Computed values

orthorhombic Ti2Co2Sn (No. 65) by r2SCAN meta-GGA → average QTAIM charge of Ti 1.32 e, average QTAIM charge of Co -1.07 e, average QTAIM charge of Sn -0.50 e
orthorhombic Cs2Se2S (No. 36) by r2SCAN+rVV10 → average QTAIM charge of Cs 0.78 e, average QTAIM charge of Se -0.58 e, average QTAIM charge of S -0.41 e
tetragonal SrZn2Ga6 (No. 123) by r2SCAN meta-GGA → average QTAIM charge of Sr 1.40 e, average QTAIM charge of Zn -0.16 e, average QTAIM charge of Ga -0.18 e
La2Fe2Ge2C (C2/m) by r2SCAN meta-GGA → average QTAIM charge of La 1.55 e, average QTAIM charge of Fe 0.19 e, average QTAIM charge of Ge -1.01 e, average QTAIM charge of C -1.47 e
Cs2PdF6 (Fm-3m) by r2SCAN meta-GGA → average QTAIM charge of Cs 0.94 e, average QTAIM charge of Pd 1.86 e, average QTAIM charge of F -0.62 e
orthorhombic CaIr2Al10 (No. 63) by r2SCAN meta-GGA → average QTAIM charge of Ca 1.32 e, average QTAIM charge of Ir -5.72 e, average QTAIM charge of Al 1.01 e
monoclinic C3H5LiO2 (No. 14) by r2SCAN+rVV10 → average QTAIM charge of Li 0.90 e, average QTAIM charge of H 0.02 e, average QTAIM charge of C 0.57 e, average QTAIM charge of O -1.36 e
tetragonal MgTiPt2Sb2 (No. 122) by r2SCAN meta-GGA → average QTAIM charge of Mg 1.64 e, average QTAIM charge of Ti 1.55 e, average QTAIM charge of Pt -1.67 e, average QTAIM charge of Sb 0.07 e
Cs3CuCl5 (I422) by r2SCAN+U+rVV10 → average QTAIM charge of Cs 0.87 e, average QTAIM charge of Cu 0.99 e, average QTAIM charge of Cl -0.72 e
Na3Cd2PtO6 (C2/m) by r2SCAN meta-GGA → average QTAIM charge of Na 0.87 e, average QTAIM charge of Cd 1.24 e, average QTAIM charge of Pt 1.71 e, average QTAIM charge of O -1.13 e
Sr3Cu3Ga (C2/m) by r2SCAN meta-GGA → average QTAIM charge of Sr 1.25 e, average QTAIM charge of Cu -1.02 e, average QTAIM charge of Ga -0.69 e
orthorhombic HfRuB4 (No. 65) by r2SCAN meta-GGA → average QTAIM charge of Hf 1.99 e, average QTAIM charge of Ru -0.08 e, average QTAIM charge of B -0.48 e
tetragonal Ca3Mg2 (No. 127) by r2SCAN meta-GGA → average QTAIM charge of Ca 1.15 e, average QTAIM charge of Mg -1.72 e
monoclinic C10H18CaCl2F2N2O4 (No. 4) by r2SCAN+rVV10 → average QTAIM charge of Ca 1.66 e, average QTAIM charge of C 0.50 e, average QTAIM charge of O -1.28 e, average QTAIM charge of N -1.31 e, average QTAIM charge of H 0.22 e, average QTAIM charge of Cl -0.78 e
rhombohedral HfPd12Au6 (No. 148) by r2SCAN meta-GGA → average QTAIM charge of Hf 1.90 e, average QTAIM charge of Pd -0.10 e, average QTAIM charge of Au -0.12 e
monoclinic La4GaTe3 (No. 13) by r2SCAN+rVV10 → average QTAIM charge of La 1.50 e, average QTAIM charge of Ga -1.86 e, average QTAIM charge of Te -1.38 e